DFT results

Within PET-OMat-S (machine-learned potential), BaCuCoF$_{6}$ (space group #5) is found to have a bulk modulus K of 53 GPa.
Within DFT-r2SCAN, O-site S (site 2 of 4) in IrBi3O7 (space group Cmcm) (1-in-28 replacement) is found to have a substitutional energy of 1.99 eV.
Fluorine-site sulfur (site 1 of 2) in In$_{2}$TiF$_{6}$ (space group #12) (sublattice concentration 1/18) was studied in vdW-DF-C09, where its largest local magnetic moment (spin contribution) equals 0.235 Bohr magnetons.
Within TASK, In$_{12}$Ga$_{3}$Si$_{2}$N$_{13}$ (space group #5) (well-separated dopants) is found to have a net spin magnetic moment per cell of 2 Bohr magnetons and a largest local magnetic moment (spin contribution) of 0.181 Bohr magnetons.
Germanium-site silicon (3-fold site) in La$_{2}$Pt$_{2}$Ge$_{3}$ (space group #11) (sublattice concentration 1/12) was studied in DFT-PBEsol, where its substitutional energy equals 0.00 eV.
BaSr$_{3}$Zn$_{2}$ (space group #12) was studied in r2SCAN+D3(BJ)-ATM, where its enthalpy of formation equals -0.11 eV per atom.
a (110)-oriented Hf$_{4}$IrAu surface (space group #123) (6.8 Å thick film) was studied in SevenNet-0 (machine-learned potential), where its specific surface energy equals 1.56 J/m^2.
Within optB88-vdW, a (010)-oriented AgGa$_{4}$Al$_{3}$ surface (space group #12) (4.3 Å thick film) (remark: doubtful: it includes the strain energy of another functional's geometry) is found to have a specific surface energy of 0.72 J/m^2.
Within DFT-PBEsol, NbFeIr$_{2}$ (space group #123) is found to have an a of 3.830 Å and a c of 3.771 Å.
a (101)-oriented MgHf$_{4}$Zn surface (space group #123) (12.2 Å thick film) was studied in DFT-PBEsol, where its vacuum work function equals 3.44 eV.
Cd$_{2}$Nb$_{2}$O$_{7}$ (space group #12) was studied in DFT-PBEsol, where its median photon energy hν for optical transitions equals 7.176 eV.
S substituting for O in Ba2ScIrO6 (space group Fm-3m) (1 in 18) was studied in DFT-r2SCAN, where its substitutional energy equals 3.52 eV.
Within HSE12s, the (10-11) surface of PbMn2Cl6 (space group P-31m) (12.4 Å film) (remark: doubtful: it includes the strain energy of another functional's geometry) is found to have a specific surface energy of 0.17 J/m^2.
Within r2SCAN+rVV10, chromium-site copper in L12-ordered CrPt$_{3}$ (sublattice concentration 1/8) is found to have a N(E) within ~0.4 eV of E$_{F}$ of 1.064 states/eV per atom, a spin polarization near the Fermi level of 45.04 % and a largest local magnetic moment (spin contribution) of 3.109 Bohr magnetons.
Scandium-site zirconium in Sc$_{3}$RhGa$_{3}$Si$_{2}$ (space group #157) (sublattice concentration 1/9) was studied in r2SCAN+D3(BJ)-ATM, where its N(E) within ~0.4 eV of E$_{F}$ equals 0.328 states/eV per atom.
HfSnZnN (space group Cmcm) was studied in DFT-r2SCAN, where its enthalpy of formation equals -0.31 eV per atom.